Calculated properties

HSE06 predicts that C on O's site next to N on O's site in monoclinic HfO2 [P21/c] (remark: C_O–N_O(+7) may not be converged; the host may rearrange around C_O(+6); C_O(+6) may not be converged; the host may rearrange around N_O(+6); N_O(+6) may not be converged; a level of C_O–N_O may be missing) has a pair binding energy (Fermi level at the host's own trapped hole's level, positive if bound) of -4.22 eV.
HSE06 predicts that the H-Cl pair (H(i)–Cl(O)) in monoclinic ZrO2 has a pair binding energy (Cl(O)[+] + H(i)[+] → (Cl(O)–H(i))[2+], positive if bound) of 0.06 eV, a pair binding energy (Cl(O)[+] + H(i)[−] → (Cl(O)–H(i))[0], positive if bound) of 0.44 eV and a pair binding energy (Cl(O)[0] + H(i)[−] → (Cl(O)–H(i))[−], positive if bound) of 0.37 eV.